Simulation summary

r2SCAN on r2SCAN+rVV10 geometries gives one CH4 molecule in low-density amorphous form of SiO₂ (at one cell's bottleneck, in a ring of 8 Si and 8 O atoms, centred 2.62 Å from the nearest atom of the undisturbed glass, closest contact H to O 2.31 Å) (remark: not checked against measurements; the glass is a bond-switching model) a barrier to permeation (highest point of the easiest path through the glass, relative to the free gas) of 0.33 eV and a barrier to diffusion (highest point of the easiest path through the glass, relative to the lowest site) of 0.46 eV. r2SCAN on r2SCAN+rVV10 geometries predicts that one CH4 molecule in porous organosilicate glass (SiCOH) with two methyl groups to three Si (modelled as Si27C18O45H54) (remark: not checked against measurements; the glass is a bond-switching model; in some cells a lower path may be missing, or the top is approximate, as no saddle converged, or one of the path's saddles is unconfirmed, so the barrier may be too low, or the gas only turns or shifts at the saddle, or what the saddle joins is unconfirmed) has a barrier to permeation (highest point of the easiest path through the glass, relative to the free gas, median over 5 cells) of 0.00 eV and a barrier to diffusion (highest point of the easiest path through the glass, relative to the lowest site, median over 5 cells) of 0.08 eV.